Simulation summary

N5 Zr4 [No. 12] (gap: HSE06, wavelength: 270, period: 109, width: 33, height: 163) was studied in Meep, on PBEsol, where its wire-grid polarisation extinction ratio for 270 nm light equals 36.3 dB and its wire-grid transmission for the passed polarisation at 270 nm equals 42 %.